We ran transition-state theory on RPBE//r2SCAN+rVV10 on the reaction GeH4(g) + Cl* → GeH3* + HCl(g) (exchange with a surface group; the two bonds swap partners) at a surface Si atom on Cl-covered Si(001)-2×1 (2.36 nm² cell) (remark: not checked against measurements) and found that its log₁₀ of the rate of crossing the barrier from the gas, per free site, in s⁻¹, at p = 1 Torr and T = 400 °C is -16.5, its log₁₀ of the rate of crossing the barrier from the gas, per free site, in s⁻¹, at p = 1 Torr and T = 600 °C is -11.9, its log₁₀ of the rate of crossing the barrier from the gas, per free site, in s⁻¹, at p = 1 Torr and T = 800 °C is -9.0 and its log₁₀ of the rate of crossing the barrier from the gas, per free site, in s⁻¹, at p = 1 Torr and T = 1000 °C is -7.0. We ran transition-state theory on ωB97M-V//r2SCAN+rVV10 on the reaction O-SiMe2(NMe2)* + NH2 → O-SiMe2(NMeCH2)* + NH3 (hydrogen abstraction by a radical; following O-H* + SiMe2(NMe2)2 → O-SiMe2(NMe2)* + HNMe2; the grafted Si is bonded to one O of the surface) on OH-terminated α-cristobalite SiO2(101), 4.9 single SiOH/nm² (1.63 nm² surface cell) (remark: not checked against measurements; depends on whether the radical takes a hydrogen bond) and found that its log₁₀ of the rate of crossing the barrier from the gas, per free site, in s⁻¹, at p = 1 Torr and T = 100 °C is 0.5, its log₁₀ of the rate of crossing the barrier from the gas, per free site, in s⁻¹, at p = 1 Torr and T = 200 °C is 1.1, its log₁₀ of the rate of crossing the barrier from the gas, per free site, in s⁻¹, at p = 1 Torr and T = 300 °C is 1.5 and its log₁₀ of the rate of crossing the barrier from the gas, per free site, in s⁻¹, at p = 1 Torr and T = 400 °C is 1.8.